TaCo2Al5 in I4/mmm, (1 0 0)-oriented surface, thickness t = 3.9 Å
functional: PBEsol+SOC
density of states within about 0.2 eV of the Fermi energy: 0.968 states/eV per atom
maximum local spin moment: 0.753 μ_B
largest single-atom μ_orb (magnitude): 0.037 μ_B

NbV5W4 in P4/mmm, (101) surface, 12.0 Å film
functional: HSE06
density of states within about 0.2 eV of the Fermi energy: 0.645 states/eV per atom

CaPt2Ga2 in P4/nmm, (100) surface, 8.2 Å film
functional: r2SCAN+rVV10
density of states within about 0.2 eV of the Fermi energy: 0.431 states/eV per atom

Ca4La2As3O2 in I4/mmm, (1 0 1)-oriented surface, thickness t = 8.9 Å
functional: HSE06
density of states within about 0.2 eV of the Fermi energy: 0.421 states/eV per atom